compound	symmetry	case	method	remark	result
Si	Fd-3m	(111) cleavage through a layer of substitutional Pb on Si sites, 1.95 Pb atoms/nm² (1 per 4 primitive surface cells), charge-neutral supercell, cleaved between atomic layers 2.36 Å apart	DFT-r2SCAN	on a k-mesh that may miss the band edges	calculated energy gap E_g with the separation across the cleavage plane rigidly increased by 0.25 Å 0.45 eV; calculated energy gap E_g with the separation across the cleavage plane rigidly increased by 0.45 Å 0.38 eV; calculated energy gap E_g with the separation across the cleavage plane rigidly increased by 0.6 Å 0.32 eV; calculated energy gap E_g with the separation across the cleavage plane rigidly increased by 0.65 Å 0.29 eV; calculated energy gap E_g with the separation across the cleavage plane rigidly increased by 0.9 Å 0.16 eV; calculated energy gap E_g with the separation across the cleavage plane rigidly increased by 1.4 Å 0.00 eV
rock-salt MgO Σ17 (223)[1-10] symmetric tilt grain boundary	-	-	DFT-HSE06	from thin grains and few k-points, so it can be tenths of an eV off; the two grains' band edges are offset, which narrows the gap	calculated E_g 5.12 eV; E_HOMO − E_VBM,bulk 0.36 eV; lowest empty level referenced to the bulk CBM -1.03 eV